First-principles data

With HSE, we obtain for the In2GaAs3(1 0 0) surface (Cmc2_1) (12.3 Å thin film) a theoretical Eg (direct) of 1.421 eV.
With vdW-DF-cx, we obtain for Cu_Al^{0} in ScCu2Al (Fm-3m) (vs. pure elements, 32 atoms/cell) (remark: doubtful: it includes the strain energy of another functional's geometry) a formation energy E_f of 1.3 eV.
Calculations on the (010) surface of HfTiSi (Pnma) (3.6 Å film) with r²SCAN+SOC yield a N(E) within ~0.2 eV of EF of 1.678 states/eV per atom.
With r²SCAN, we obtain for BaPd2Sn2 (P4/nmm) a V/N of 24 Å^3/atom.
Calculations on Sb_Mg in MgSiO3 ilmenite (sublattice concentration 1/14) with GGA-PBEsol (remark: doubtful: the cell isn't fully relaxed) yield a net spin magnetic moment per cell of 1 Bohr magnetons and a highest spin moment of any atom of 0.210 Bohr magnetons.
Calculations on Se_Te^{0} (site 5 of 6) in BiSb5Se3Te6 (P3m1) (vs. pure elements, 45 atoms/cell) with rev-vdW-DF2 yield a formation energy E_f of -0.1 eV.
Calculations on a (110) film of Mg4In3Ga2 (about 8 Å thick (on the ordered crystal's own axes), with Cd for the outermost In) with LDA yield a N(E) within ~0.2 eV of EF of 0.377 states/eV per atom.
With r²SCAN, we obtain for Ca_Sb^{0} in CaSb (P6_3/mmc) (in the antimony-rich limit, using a cell of 32 atoms) (remark: doubtful) a formation energy E_f of 2.8 eV.